Calculated properties

crystal & space group & case & theory & remark & result \\
\hline
monoclinic ZnGaInO$_4$ & P2/m & aluminum-oxygen pair (Al$_{Ga}$–O$_{i}$), Ga and Zn ordered in rows, charge 0, on the O site with 1 Ga at 1.94 Å and 3 In at 2.21 to 2.23 Å, atom: O with 1 Al at 1.84 Å, 2 Zn at 1.97 Å, 1 Ga at 2.01 Å and 1 O at 2.37 Å, 1.8 Å from the defect & PBEsol ΔSCF on r²SCAN geometries & such values missed their lab check & core-level O 1s binding-energy shift (relative to the same site in the perfect crystal) -0.01 eV; core-level O 1s binding-energy shift (relative to the mean over O's sites in the perfect crystal) 0.08 eV \\
amorphous 3:1:2 indium-gallium-zinc oxide & - & O atom (neighbours Ga at 1.88 Å (which has 5 O), Zn at 2.08 Å (5 O), In at 2.09 Å (5 O), Zn at 2.19 Å (5 O); 3.2 Å from the defect) at an O vacancy holding one H (charge +1; as H on metal; the missing O was bonded to 3 In; nearest metals In at 2.1 Å, In at 2.2 Å, In at 2.6 Å, Zn at 3.3 Å and Zn at 3.5 Å) & HSE06 ΔSCF on r²SCAN geometries & not checked against measurements; a learned potential made the glass; without the cell's charged background, about 0.2 eV higher per unit of positive charge & core-level O 1s binding-energy shift (relative to its element's mean in the defect-free film) 0.16 eV \\
bixbyite In$_2$O$_3$ & - & hafnium-oxygen pair (Hf$_{In}$–O$_{i}$), charge +1, on the In site with 6 O at 2.13 to 2.23 Å, atom: O with 1 O at 1.48 Å, 1 Hf at 2.08 Å and 1 In at 2.13 Å, part of the defect & PBEsol ΔSCF on r²SCAN geometries & such values missed their lab check & core-level O 1s binding-energy shift (relative to the perfect crystal) 2.45 eV \\
β-Ga$_2$O$_3$ & - & vanadium-for-gallium substitution, charge +2, on the Ga site with 4 O at 1.84 to 1.87 Å, atom: O with 1 V at 1.73 Å and 1 Ga at 2.11 Å, 1.7 Å from the defect & HSE06 ΔSCF on r²SCAN geometries & such values missed their lab check & core-level O 1s binding-energy shift (relative to the same site in the perfect crystal) 1.12 eV; core-level O 1s binding-energy shift (relative to the mean over O's sites in the perfect crystal) 1.22 eV \\
amorphous 1:3:2 indium-gallium-zinc oxide & - & O atom (neighbours Ga at 1.86 Å (which has 5 O), Zn at 2.00 Å (5 O), In at 2.20 Å (6 O), Zn at 2.40 Å (4 O); 2.91 Å from the defect) at interstitial H (charge -1; as H on metal; nearest metals Zn at 1.6 Å, Ga at 2.2 Å, Zn at 2.7 Å, Ga at 2.9 Å and In at 3.0 Å) & r²SCAN ΔSCF & not checked against measurements; a learned potential made the glass; usually not the lowest form at this charge; without the cell's charged background, about 0.2 eV higher per unit of positive charge & core-level O 1s binding-energy shift (relative to its element's mean in the defect-free film) -0.12 eV \\
cubic Sc$_2$O$_3$ & - & nitrogen-vacancy pair (N$_{O}$–V$_{O}$), charge -1, atom: O with 4 Sc at 2.06 to 2.17 Å, 2.8 Å from the defect & HSE06 ΔSCF on r²SCAN geometries & such values missed their lab check & core-level O 1s binding-energy shift (relative to the perfect crystal) -0.43 eV \\
amorphous 2:3:1 indium-gallium-zinc oxide & - & O atom (of a hydroxyl; neighbours Ga at 1.85 Å (which has 4 O), In at 2.21 Å (6 O); H at 1.000 Å; 1.0 Å from the defect) at interstitial H (charge +1; as a hydroxyl; nearest metals Ga at 2.4 Å, In at 2.6 Å, In at 2.9 Å, Zn at 3.0 Å and Ga at 3.1 Å) & HSE06 ΔSCF on r²SCAN geometries & a learned potential made the glass; includes a lasting rearrangement of the glass; without the cell's charged background, about 0.2 eV higher per unit of positive charge & core-level O 1s binding-energy shift (relative to its element's mean in the defect-free film) 1.07 eV \\
a-Al$_2$O$_3$/a-InGaZnO$_4$ stack & - & O atom (bonded to 1 H at 0.98 Å, 1 Al at 1.94 Å and 1 Ga at 1.94 Å; bonded to the added H; 0.9 Å into the amorphous InGaZnO4 from the interface) at a Ga vacancy with added 2 H (charge -1; 2.0 Å into the amorphous InGaZnO4 from the interface) in a stack & r²SCAN ΔSCF on HSE06 geometries & atoms' shifts narrowly missed their lab check; one small model of the interface; includes a wider rearrangement of the stack; a lower structure may be missing & core-level O 1s binding-energy shift (relative to the same atom without the defect) 1.03 eV \\
TiN(001)/a-HfO$_2$/TiN(001) MIM structure & - & O atom (bonded to 3 Hf at 2.12 to 2.42 Å and 1 Ti at 2.14 Å; 2.5 Å from the defect's centre; 2.2 Å into the amorphous HfO2 from the electrode's outer plane) at an O vacancy (4.3 Å into the amorphous HfO2 from the electrode's outer plane) in a stack & LAK ΔSCF on r²SCAN geometries & atoms' shifts narrowly missed their lab check; one small model of the interface; the stack has a lower, rebuilt form & core-level O 1s binding-energy shift (relative to the same atom without the defect) 0.01 eV \\
a-Al$_2$O$_3$/a-SiO$_2$ stack & - & O atom (bonded to 3 Al at 1.80 to 1.87 Å; 2.7 Å from the defect's centre; 4.6 Å into the amorphous Al2O3 from the interface) at an O vacancy (charge +2; 4.4 Å into the amorphous Al2O3 from the interface) in a stack & PBEsol ΔSCF on HSE06 geometries & atoms' shifts narrowly missed their lab check; one small model of the interface; includes a wider rearrangement of the stack & core-level O 1s binding-energy shift (relative to the same atom without the defect) 2.80 eV; initial-state part of the O 1s shift (relative to the same atom without the defect) 2.85 eV; final-state (screening) part of the O 1s shift (relative to the same atom without the defect) -0.05 eV \\
a-HfO$_2$/a-In$_2$O$_3$ stack & - & O atom (bonded to 3 In at 2.06 to 2.13 Å; 3.1 Å from the defect's centre; 2.8 Å into the amorphous In2O3 from the interface) at an O vacancy with added NH (charge 0; 1.0 Å into the amorphous In2O3 from the interface) in a stack & PBEsol ΔSCF on HSE06 geometries & atoms' shifts narrowly missed their lab check; one small model of the interface & core-level O 1s binding-energy shift (relative to the same atom without the defect) 0.05 eV; initial-state part of the O 1s shift (relative to the same atom without the defect) 0.07 eV; final-state (screening) part of the O 1s shift (relative to the same atom without the defect) -0.02 eV \\
m-HfO$_2$(001) on a-SiO$_2$ & - & O atom (bonded to 2 Si at 1.63 Å with an angle of 135°; 4.8 Å from the defect's centre; 4.0 Å into the amorphous SiO2 from the interface) at an O vacancy (charge 0; 3.5 Å into the amorphous SiO2 from the interface) in a stack & PBEsol ΔSCF on HSE06 geometries & atoms' shifts narrowly missed their lab check; one small model of the interface; includes this model's interface dipole & core-level O 1s binding-energy shift (relative to the mean line inside the monoclinic HfO2 without the defect) 1.73 eV; initial-state part of the O 1s shift (relative to the mean line inside the monoclinic HfO2 without the defect) 0.20 eV; final-state (screening) part of the O 1s shift (relative to the mean line inside the monoclinic HfO2 without the defect) 1.53 eV \\
amorphous 2:2:1 indium-gallium-zinc oxide & - & O atom (neighbours Ga at 1.84 Å (which has 4 O), Ga at 1.86 Å (4 O), In at 2.27 Å (5 O)), melt-quench model no. 6, without defects & HSE06 ΔSCF on r²SCAN geometries & not checked against measurements; a learned potential made the glass & core-level O 1s binding-energy shift (relative to its element's mean in the defect-free film) 0.22 eV \\
a-La$_2$O$_3$/a-HfO$_2$ stack & - & O atom (bonded to 3 La at 2.30 to 2.35 Å; 6.3 Å into the amorphous La2O3 from the interface) in a stack & HSE06 ΔSCF & atoms' shifts narrowly missed their lab check; one small model of the interface & core-level O 1s binding-energy shift (relative to the mean line inside the amorphous La2O3) -0.26 eV \\
amorphous In-Ga-O with In:Ga = 1:5 & - & O atom (neighbours Ga at 1.86 Å (which has 4 O), Ga at 1.90 Å (4 O), In at 2.10 Å (5 O); 2.21 Å from the defect) at an O vacancy holding one H (charge +1; as H on metal; the missing O was bonded to 3 Ga; nearest metals Ga at 1.9 Å, Ga at 2.1 Å, Ga at 2.3 Å, In at 3.0 Å and Ga at 3.4 Å) & LAK ΔSCF on r²SCAN geometries & not checked against measurements; a learned potential made the glass; without the cell's charged background, about 0.2 eV higher per unit of positive charge & core-level O 1s binding-energy shift (relative to its element's mean in the defect-free film) 0.64 eV \\
monoclinic ordered Hf$_{0.5}$Zr$_{0.5}$O$_2$ & Pc & fluorine-vacancy pair (F$_{O}$–V$_{Zr}$), polar orthorhombic phase, Hf and Zr in alternate (001) planes, charge -3, on the O site with 2 Zr at 2.04 to 2.16 Å and 1 Hf at 2.13 Å, atom: O with 2 Hf at 2.06 to 2.08 Å and 1 Zr at 2.12 Å, 2.3 Å from the defect & r²SCAN ΔSCF & such values missed their lab check & core-level O 1s binding-energy shift (relative to the same site in the perfect crystal) -1.24 eV; core-level O 1s binding-energy shift (relative to the mean over O's sites in the perfect crystal) -1.02 eV; initial-state part of the O 1s shift (relative to the same site in the perfect crystal) -1.20 eV; final-state (screening) part of the O 1s shift (relative to the same site in the perfect crystal) -0.04 eV \\
amorphous In-Ga-O with In:Ga = 1:2 & - & O atom (neighbours Ga at 1.91 Å (which has 5 O), Ga at 1.93 Å (4 O), In at 2.21 Å (6 O), In at 2.35 Å (5 O); 2.06 Å from the defect) at an O vacancy (charge +2; the missing O was bonded to 1 In and 2 Ga; nearest metals In at 1.9 Å, Ga at 2.0 Å, Ga at 2.1 Å, In at 3.3 Å and In at 3.4 Å) & LAK ΔSCF on r²SCAN geometries & not checked against measurements; a learned potential made the glass; includes a lasting rearrangement of the glass; without the cell's charged background, about 0.2 eV higher per unit of positive charge & core-level O 1s binding-energy shift (relative to its element's mean in the defect-free film) 0.86 eV \\
wurtzite BeO & P63mc & vacancy of O next to a vacancy of O, charge 0, atom: O with 4 Be at 1.64 to 1.66 Å, 2.7 Å from the defect & r²SCAN ΔSCF & such values missed their lab check & core-level O 1s binding-energy shift (relative to the perfect crystal) -0.14 eV; initial-state part of the O 1s shift (relative to the perfect crystal) 0.08 eV; final-state (screening) part of the O 1s shift (relative to the perfect crystal) -0.22 eV \\
non-crystalline SiO$_2$ carrying 4.1 OH per nm² of surface & - & O atom (bonded to C and Ti, and to Si of the surface) of intact adsorbed Ti(OMe)4, 0.69 nm⁻² coverage & PBEsol ΔSCF on r²SCAN+rVV10 geometries & not checked against measurements; one small patch, and a learned potential made the glass; the surface is metastable, as it has a lower form & core-level O 1s binding-energy shift (relative to O bonded to C and Ti in gaseous Ti(OMe)4) 1.50 eV \\
hydroxylated monoclinic HfO$_2$ ($\bar{1}$11) facet with 2.3 terminal OH and 2.3 μ-OH groups per nm² & - & O atom (bonded to C, and to Hf of the surface; accepting an H bond from O) of intact adsorbed acetylacetone (enol), 0.76 nm⁻² coverage & HSE06 ΔSCF on r²SCAN+rVV10 geometries & not checked against measurements; at best metastable, as a reacted form is lower; a bond of the surface opens & core-level O 1s binding-energy shift (relative to O bonded to C in gaseous Hacac) -1.11 eV \\
GaN(0001)–Al$_2$SiO$_5$ interface structure & - & O atom (bonded to 2 Si at 1.62 to 1.64 Å with an angle of 145°; 1.1 Å into the amorphous Al2SiO5 from the interface at the N face (000-1) of GaN) in a stack & r²SCAN ΔSCF on HSE06 geometries & atoms' shifts narrowly missed their lab check; one small model of the interface & core-level O 1s binding-energy shift (relative to the mean line inside the amorphous Al2SiO5) 0.00 eV \\
ZnO & - & germanium-for-zinc substitution (Ge$_{Zn}$), charge +2, atom: O with 1 Ge at 1.79 Å and 3 Zn at 2.11 to 2.13 Å, 1.8 Å from the defect & r²SCAN ΔSCF & such values missed their lab check & core-level O 1s binding-energy shift (relative to the perfect crystal) 2.05 eV; initial-state part of the O 1s shift (relative to the perfect crystal) 2.01 eV; final-state (screening) part of the O 1s shift (relative to the perfect crystal) 0.04 eV \\
amorphous 5:1:3 indium-gallium-zinc oxide & - & O atom (neighbours Ga at 1.89 Å (which has 4 O), Zn at 2.02 Å (4 O), In at 2.24 Å (6 O), In at 2.42 Å (5 O); 2.7 Å from the defect) at an O vacancy (charge 0; the missing O was bonded to 4 In; nearest metals In at 1.7 Å, In at 1.9 Å, In at 2.1 Å, In at 2.6 Å and Zn at 3.2 Å) & r²SCAN ΔSCF & not checked against measurements; a learned potential made the glass; it may ionize in a larger cell & core-level O 1s binding-energy shift (relative to its element's mean in the defect-free film) -0.07 eV \\
monoclinic ZrO2 & P21/c & interstitial Zr, charge +2, atom: O with 4 Zr at 2.12 to 2.23 Å, 2.1 Å from the defect & HSE06 ΔSCF on r²SCAN geometries & such values missed their lab check & core-level O 1s binding-energy shift (relative to the same site in the perfect crystal) 0.79 eV; core-level O 1s binding-energy shift (relative to the mean over O's sites in the perfect crystal) 0.54 eV \\